Relaxed structures from a DFT study of H on As's site in Al2SbAs (P-4m2)

They can include metastable forms and reference structures, such as a clean host or a free molecule. Learned potentials proposed many of the starting structures, and made any amorphous part.

A periodic cell (Al24As11HSb12, charge +2), relaxed in HSE06:
48
Lattice="-4.1789 -8.3578 -5.9181 4.1789 -8.3578 5.9181 -8.3578 4.1789 5.9181" pbc="T T T"
As -6.456 -6.23 -2.876
Al -6.316 -8.406 -1.652
Al -1.881 -4.163 -1.732
Al -2.118 -12.64 -1.612
Al -6.329 -4.095 -1.534
Al -2.097 -8.998 -1.23
Sb -4.078 -4.26 -0.18
Sb -4.264 -8.368 -0.014
Sb -8.316 -8.298 0.022
Sb 0.002 -0.04 0.007
Sb -8.411 -4.02 0.165
Al -0.667 -14.6 1.249
Al -4.144 -6.252 1.549
Al -4.152 -2.147 1.478
Al -4.218 -10.47 1.585
Al -0.032 -10.444 1.628
Al -0.024 -6.267 1.602
Al -8.309 -6.215 1.593
Al -0.055 -2.124 1.593
Al -8.31 -1.858 1.731
As -10.453 -6.41 2.885
As -6.227 -6.265 2.939
As -2.1 -6.271 2.947
As -2.12 -2.125 2.923
As -6.281 -10.439 2.961
As -2.132 -10.429 2.95
As -6.192 -2.069 2.963
H -9.625 -1.289 2.95
Al -6.227 -8.359 4.296
Al -2.096 -8.351 4.306
Al 2.071 -8.4 4.318
Al -6.221 -4.18 4.28
Al -2.092 -4.187 4.305
Al -6.19 0.026 4.327
Al -6.233 -12.479 4.356
Sb -0.014 -8.359 5.905
Sb -8.342 -8.298 5.884
Sb -4.168 -8.271 5.922
Sb -8.288 -4.176 5.913
Sb -0.014 -4.192 5.905
Sb -4.162 -4.103 5.896
Sb -8.285 -0.02 5.906
Al -0.126 -6.269 7.498
Al -4.162 -6.17 7.481
Al -4.182 -2.045 7.504
As -6.253 -6.264 8.814
As -2.135 -6.222 8.926
As -6.272 -2.157 8.856

A periodic cell (Al24As11HSb12, charge +2), relaxed in DD-RSH-CAM:
48
Lattice="-4.1789 -8.3578 -5.9181 4.1789 -8.3578 5.9181 -8.3578 4.1789 5.9181" pbc="T T T"
As -6.457 -6.228 -2.873
Al -6.317 -8.406 -1.655
Al -1.882 -4.173 -1.739
Al -2.116 -12.642 -1.611
Al -6.33 -4.094 -1.533
Al -2.097 -8.993 -1.237
Sb -4.076 -4.261 -0.183
Sb -4.265 -8.365 -0.017
Sb -8.315 -8.297 0.023
Sb 0.006 -0.038 0.01
Sb -8.412 -4.016 0.168
Al -0.66 -14.598 1.257
Al -4.145 -6.251 1.549
Al -4.154 -2.148 1.477
Al -4.217 -10.468 1.584
Al -0.033 -10.442 1.628
Al -0.024 -6.267 1.604
Al -8.31 -6.213 1.594
Al -0.056 -2.126 1.593
Al -8.319 -1.857 1.738
As -10.453 -6.413 2.884
As -6.227 -6.264 2.939
As -2.102 -6.272 2.947
As -2.122 -2.126 2.922
H -9.629 -1.293 2.95
As -6.28 -10.438 2.96
As -2.133 -10.429 2.95
As -6.194 -2.069 2.962
Al -6.224 -8.358 4.295
Al -2.095 -8.352 4.305
Al 2.074 -8.403 4.319
Al -6.221 -4.179 4.278
Al -2.091 -4.187 4.303
Al -6.189 0.025 4.325
Al -6.231 -12.479 4.355
Sb -0.013 -8.358 5.905
Sb -8.338 -8.296 5.885
Sb -4.167 -8.271 5.925
Sb -8.288 -4.174 5.911
Sb -0.014 -4.192 5.905
Sb -4.161 -4.101 5.896
Sb -8.287 -0.021 5.903
Al -0.126 -6.269 7.499
Al -4.162 -6.168 7.482
Al -4.182 -2.043 7.506
As -6.253 -6.267 8.814
As -2.135 -6.221 8.927
As -6.271 -2.16 8.857

A periodic cell (Al24As11HSb12, charge +2), relaxed in r2SCAN+rVV10:
48
Lattice="-4.1789 -8.3578 -5.9181 4.1789 -8.3578 5.9181 -8.3578 4.1789 5.9181" pbc="T T T"
As -6.458 -6.229 -2.875
Al -6.32 -8.407 -1.658
Al -1.892 -4.172 -1.741
Al -2.113 -12.645 -1.607
Al -6.334 -4.095 -1.539
Al -2.098 -8.968 -1.263
Sb -4.084 -4.26 -0.183
Sb -4.262 -8.363 -0.025
Sb -8.319 -8.299 0.022
Sb 0.012 -0.036 0.02
Sb -8.416 -4.022 0.166
Al -0.637 -14.599 1.284
Al -4.153 -2.148 1.481
Al -4.216 -10.467 1.584
Al -0.031 -10.439 1.629
Al -4.146 -6.253 1.551
Al -0.023 -6.267 1.607
Al -8.31 -6.217 1.598
Al -0.053 -2.13 1.597
Al -8.32 -1.865 1.738
As -2.132 -10.429 2.947
As -10.45 -6.415 2.888
As -6.227 -6.264 2.939
As -2.102 -6.273 2.945
As -2.121 -2.127 2.922
H -9.64 -1.299 2.948
As -6.279 -10.435 2.959
As -6.195 -2.07 2.961
Al -6.234 -12.479 4.349
Al -6.222 -8.357 4.292
Al -2.096 -8.353 4.301
Al 2.077 -8.399 4.321
Al -6.22 -4.179 4.276
Al -2.092 -4.188 4.299
Al -6.192 0.025 4.321
Sb -0.016 -8.361 5.902
Sb -8.33 -8.302 5.894
Sb -4.166 -8.275 5.926
Sb -8.293 -4.17 5.903
Sb -0.015 -4.193 5.905
Sb -4.162 -4.103 5.898
Sb -8.291 -0.022 5.899
Al -0.128 -6.271 7.498
Al -4.163 -6.171 7.485
Al -4.181 -2.045 7.508
As -6.252 -6.263 8.818
As -2.135 -6.221 8.925
As -6.27 -2.159 8.858
